{"compound": "La₂Cr₂CSi₂", "space_group": "I4/mmm, #139", "system": "at p = 4 GPa", "method": "PET-OMat-S (machine-learned potential)", "V/N [Å3/atom]": 17.5}
{"compound": "ScBi₂FeO₆", "space_group": "R3̄, #148", "system": "using the TiBi₂FeO₆ cell parameters", "method": "DFT-PBEsol", "remark": "doubtful: the cells may be in different spin or electronic states, so their differences needn't come from the stated change", "largest on-site spin moment [Bohr magnetons]": 0.904}
{"compound": "Rb₃TcH₆", "space_group": "Fm3̄m, #225", "method": "PET-OMat-S (machine-learned potential)", "softest optical mode frequency at q = 0 (negative if unstable) [1/cm]": -86.62}
{"compound": "Y₂Ni₄In₃", "space_group": "P3̄m1, #164", "system": "using the Y₂Pd₄In₃ cell parameters", "method": "HSE12", "electronic DOS in a window of about ±0.2 eV centered on the Fermi energy [states/eV per atom]": 0.350}
{"compound": "Hf₂Sn₃S₂Se₈", "space_group": "P3m1, #156", "system": "+1.5% (0001) biaxial strain", "method": "HSE06+D3", "theoretical Eg^dir [eV]": 1.720, "strain-induced change in total energy [meV atom⁻¹]": 5.316, "average in-plane stress (σxx + σyy)/2 (tensile > 0) [GPa]": 2.020}
{"compound": "Fe₂Al₂Si", "space_group": "P3̄m1, #164", "method": "SCAN", "electronic DOS in a window of about ±0.2 eV centered on the Fermi energy [states/eV per atom]": 0.779}
{"compound": "Co4PdPt", "space_group": "Cm", "system": "spins ferromagnetic", "method": "DFT-PBEsol", "theoretical band-gap energy [eV]": 0.00}
{"compound": "AuAlTiSe₄", "space_group": "I4̄, #82", "method": "TASK", "theoretical band-gap energy [eV]": 1.22}
{"compound": "PtPd₄Cu₃", "space_group": "Pmmm, #47", "method": "PET-OMAD-S (machine-learned potential)", "Hill shear modulus [GPa]": 55.09, "Hill-averaged Young's modulus [GPa]": 150.5, "Poisson's ratio (Voigt–Reuss–Hill average)": 0.366, "longitudinal wave speed cL in a polycrystal [km/s]": 4.568, "transverse sound velocity vt of the polycrystalline aggregate [km/s]": 2.101, "elastic Debye temperature θD [K]": 296.0}
{"compound": "C14H4Se12", "space_group": "P-1", "system": "on the lattice of C14H4S12", "method": "rVV10", "hole eff. mass (directional harmonic avg.) [m0]": 1.094}
{"compound": "Hf₂CoNiSi₂Ge₂", "space_group": "P1, #1", "system": "P1 ordering, 50% unlike pairs", "method": "PET-OMat-S (machine-learned potential)", "K0 [GPa]": 140}
{"compound": "CaZrPI", "space_group": "R3m, #160", "system": "using the SrZrPI cell parameters", "method": "MS0", "remark": "doubtful: the average over energy may be far from the value at the Fermi level itself, and can even change the other way", "electronic DOS in a window of about ±0.2 eV centered on the Fermi energy [states/eV per atom]": 0.428}
{"compound": "Sr₂Ca₂SbBiO", "space_group": "I4mm, #107", "method": "SevenNet-0+D3(BJ) (machine-learned potential)", "K0 [GPa]": 43}
{"compound": "Ti4NbCo5", "space_group": "P4/mmm", "system": "at 16 GPa", "method": "WC", "remark": "doubtful", "net spin moment [μ_B/atom]": 0.13}
{"compound": "Pb₃ZnS₂Te₂", "space_group": "P3m1, #156", "method": "DFT-PBEsol", "remark": "without LO-TO splitting", "highest optical phonon frequency at Γ [1/cm]": 282}
{"compound": "SbP5", "space_group": "Cm", "system": "-4.5% biaxial strain in the (001) plane", "method": "rev-vdW-DF2", "electronic DOS in a window of about ±0.2 eV centered on the Fermi energy [states/eV per atom]": 0.249, "strain-induced change in total energy [meV atom⁻¹]": 34.93, "average in-plane stress (σxx + σyy)/2 (tensile > 0) [GPa]": -6.000}
{"compound": "InGe₂Te₃", "space_group": "Immm, #71", "system": "-1.5% (001) biaxial strain", "method": "PET-OMat-S (machine-learned potential)", "strain-induced change in total energy [meV atom⁻¹]": 3.663, "average in-plane stress (σxx + σyy)/2 (tensile > 0) [GPa]": -1.385}
{"compound": "KNp2Te6", "space_group": "Immm", "system": "+3% biaxial strain in the (001) plane", "method": "vdW-DF2", "electronic DOS in a window of about ±0.2 eV centered on the Fermi energy [states/eV per atom]": 0.754, "spin polarisation in the vicinity of the Fermi level [%]": 76.25}
{"compound": "NbGa", "space_group": "Pnma", "method": "MS0", "remark": "doubtful: it includes the strain energy of another functional's geometry", "ΔEf [eV per atom]": -0.41}
{"compound": "ordered W₀.₂₅Mo₀.₇₅Se₀.₇₅Te₁.₂₅", "space_group": "P3m1, #156", "system": "+3% (0001) biaxial strain", "method": "rev-vdW-DF2", "average in-plane stress (σxx + σyy)/2 (tensile > 0) [GPa]": 4.530}
{"compound": "ordered Sc₀.₅Al₀.₅N", "space_group": "R3̄m, #166", "method": "DFT-PBEsol", "V/N [Å3/atom]": 9.8}
{"compound": "CeAuGe", "space_group": "P6₃mc, #186", "system": "-0.8% (112̄0) biaxial strain", "method": "DFT-PBEsol", "remark": "doubtful: the average over energy may be far from the value at the Fermi level itself, and can even change the other way", "electronic DOS in a window of about ±0.2 eV centered on the Fermi energy [states/eV per atom]": 2.666}
{"compound": "NiCo₂HfO₆", "space_group": "R3, #146", "system": "+2.4% (0001) biaxial strain", "method": "DFT-PBEsol", "me* [m0]": 2.45}
{"compound": "BeCd₃Zn₆S₁₀", "space_group": "Pm, #6", "method": "DFT-PBEsol", "V/N [Å3/atom]": 20.2}